First-principles data

r²SCAN gives Mg3Pt6Co2Ni in C2/m, No. 12 a mean nearest-neighbour (NN) distance of nickel for a coordination number of 12 of 2.733 Å and a mean nearest-neighbour (NN) distance of cobalt for a coordination number of 12 of 2.728 Å. r²SCAN gives Ni5PtCu4Ga2 in C2/m, No. 12 a mean nearest-neighbour (NN) distance of nickel for a coordination number of 12 of 2.545 Å and a mean nearest-neighbour (NN) distance of platinum for a coordination number of 12 of 2.586 Å. PBEsol predicts that Au2Ni3AgIn2 in C222, No. 21 has a mean nearest-neighbour (NN) distance of nickel for a coordination number of 12 of 2.771 Å. r²SCAN predicts that Ti2Rh2Co3Ni in Fmmm has a mean nearest-neighbour (NN) distance of nickel for a coordination number of 12 of 2.580 Å. r²SCAN predicts that Ti2Rh2CoNi3 in Fmmm, No. 69 has a mean nearest-neighbour (NN) distance of nickel for a coordination number of 12 of 2.599 Å.